First-principles data

Co(0001) with adsorbed CH3NHC / rev-vdW-DF2 / smallest bond length between C of the adsorbate and Co of the surface 1.85 Å / max. C-N bond length (adsorbate) 1.46 Å / intra-adsorbate N–H bond length 1.02 Å / intra-adsorbate C–H bond length 1.10 Å